At the r2SCAN meta-GGA level, cubic HfIrCuSn (F4̄3m) shows an average electron effective mass of 1.20 mₑ.